Computed values

formula & symmetry & theory & nearest neighbours (Pa–Te) [Å] & nearest neighbours (Ce–Te) [Å] & nearest neighbours (Na–Te) [Å] \\
\hline
Na₂CePaTe₄ & P2/m, monoclinic & r2SCAN+rVV10 & 3.14 & 3.19 & 3.20 \\